{"compound": "CH2C(C)N bound to the silicon-terminated (10-11) face of hexagonal-phase MoSi2", "method": "optB88-vdW//rev-vdW-DF2", "remark": "the same calculation in rev-vdW-DF2 missed its lab check", "formation energy relative to CH4(g), NH3(g) and H2(g) [eV]": 3.48}
{"compound": "oxygen interstitial near the heterointerface of an amorphous SiO2 film on amorphous InGaZnO4", "system": "3.2 Å into the amorphous InGaZnO4 from interface 2, bonded to 2 In + 1 O at charge +1, bonded to 3 In + 1 Zn at charge -2, Fermi level at the VBM of amorphous InGaZnO4, against O2 molecules", "method": "r²SCAN", "remark": "one site in one model; not checked against measurements", "formation energy (q = -1) [eV]": 2.31, "formation energy (q = -2) [eV]": 3.08}
{"compound": "AlH adsorbed on W(110)", "method": "rev-vdW-DF2", "remark": "this method missed its lab check", "E_form (ref. Al(s), H2(g)) [eV]": -0.99}
{"compound": "OH/Pt(111)", "method": "RPBE//rev-vdW-DF2", "remark": "the same calculation in rev-vdW-DF2 missed its lab check", "ΔE_form (ref. H2O(g) and H2(g)) [eV]": 1.13}
{"compound": "surface-bound CNH2 on silicon-terminated NiSi2(111)", "method": "optB88-vdW//rev-vdW-DF2", "remark": "the same calculation in rev-vdW-DF2 missed its lab check", "formation energy relative to CH4(g), NH3(g) and H2(g) [eV]": 2.41}
{"compound": "single F-for-O substitution in an amorphous oxide with cation composition In:Ga:Zn = 2:1:2", "system": "O site originally coordinated by Ga (1.82 Å) and three In (2.17, 2.27, 2.31 Å), EF at the CBM, referenced to ½F2 and ½O2", "method": "DD-PBE0", "remark": "a learned potential made the glass; not checked against measurements; one site in one model", "defect formation energy, q = +1 [eV]": -0.21}
{"compound": "surface-bound SiHF on silicon-terminated NbSi2(10-12)", "method": "RPBE//rev-vdW-DF2", "remark": "the same calculation in rev-vdW-DF2 missed its lab check; the surface itself rearranges", "formation energy relative to HF(g), SiH4(g) and H2(g) [eV]": -1.34}
{"compound": "interstitial oxygen in amorphous indium gallium oxide (In:Ga = 1:1)", "system": "site that forms a peroxide in charge state 0, with one O bonded to Ga at 1.90 Å and In at 2.18 and 2.53 Å and the other to In at 2.13 and 2.43 Å, EF at the CBM, referenced to ½O2", "method": "DD-PBE0", "remark": "a learned potential made the glass; not checked against measurements, and a related check on crystals missed; one site in one model", "defect formation energy, q = 0 [eV]": 1.11, "defect formation energy, q = -2 [eV]": -1.56}
{"compound": "O vacancy holding one H in amorphous Ga-Zn oxide (Ga:Zn = 1:1)", "system": "site-averaged, N = 5, first shell 1 Ga + 3 Zn, EC − EF = 0, w.r.t. ½O2 and ½H2", "method": "HSE06", "remark": "a learned potential made the glass; not checked against measurements", "defect formation energy, q = +1 [eV]": 3.85}
{"compound": "Ti(NH3)Br3 adsorbed on the N/Ti-terminated TiN(100) surface", "method": "optB88-vdW//rev-vdW-DF2", "remark": "the same calculation in rev-vdW-DF2 missed its lab check", "E_form using solid Ti and HBr, NH3 and H2 gases as references [eV]": -7.60}
{"compound": "one F atom replacing one O atom in a-InGaZnO4", "system": "O site originally coordinated by Zn (1.96 Å) and two In (2.03, 2.08 Å), EF at the CBM, referenced to ½F2 and ½O2", "method": "HSE06", "remark": "a learned potential made the glass; not checked against measurements; one site in one model; the ion has left its site, so it's more like an interstitial near a neutral vacancy; includes a lasting rearrangement of the glass", "defect formation energy, q = -1 [eV]": -0.67}
{"compound": "N-for-O substitution in amorphous In-Ga oxide with 1 In to every 5 Ga", "system": "O site with original O–Ga bond lengths of 1.89, 1.93, 2.06 and 2.28 Å, EF at the CBM, referenced to ½N2 and ½O2", "method": "r²SCAN", "remark": "a learned potential made the glass; not checked against measurements, and a related check on crystals missed; a single hole may be bound too weakly; one site in one model", "defect formation energy, q = 0 [eV]": 4.98}